α-cristobalite SiO2(101) with 4.9 single silanols per nm², band of the Hf-O stretch of OH bonded to Hf (mixed with the bend of OH bonded to Hf; the 3rd highest in wavenumber of 3 such; 2 modes per cell) at the reacting site before the step Hf-O-H* + TiCl4 → Hf-O-TiCl3* + HCl (earlier: HfCl4 binds at O-H and loses Cl as HCl, then H2O replaces the grafted group's Cl with OH, releasing HCl (three times)), 1.6 nm² cell; rev-vdW-DF2 (remark: not checked against measurements); infrared band strength per cell for out-of-plane polarisation 5.3 km/mol
amorphous InGaZnO₄ surface model (OH coverage = 6.9 nm⁻²), band of the In-O stretch of OH bonded to Ga and In (mixed with the skeletal bend at OH bonded to Ga and In; skeletal bend at Mo bonded to Cl and four O; one mode per cell) at the reacting site before the step O-H* + O-MoO2Cl* → (O)2MoO2* + HCl (earlier: MoO2Cl2 binds at O-H and loses Cl as HCl), 1.2 nm² cell; PBEsol (remark: not checked against measurements; one small patch, and a learned potential made the glass; less sure, as it couples to atoms that were held); infrared band strength per cell for out-of-plane polarisation 10 km/mol
(2×1) reconstruction of clean Si(001), band of the rock of SiH2 bonded to Cl and Si (mixed with the motion of the slab's own bonds; one mode per cell) at the reacting site after the step SiH3Cl(g) → SiH2Cl* + H* (at the two atoms of one dimer (bare Si and bare Si)), 2.4 nm² cell; PBEsol (remark: not checked against measurements; the product may have lower forms); infrared band strength per cell for out-of-plane polarisation 1.6 km/mol
NH₂/NH-terminated β-Si₃N₄(0001) (6.0 NH₂ nm⁻², 6.0 NH nm⁻²), band of the C-C stretch of CH bonded to two C and Hf (mixed with the bend of CH bonded to two C and Hf; C-C stretch of CH3 bonded to C; the highest in wavenumber of 3 such; one mode per cell) at the reacting site after the step N-H* + Hf(MeCp)2Me(OMe) → N-Hf(MeCp)2(OMe)* + CH4, 1.5 nm² cell; r2SCAN+rVV10 (remark: not checked against measurements; the product may have lower forms); infrared band strength per cell for out-of-plane polarisation 0.5 km/mol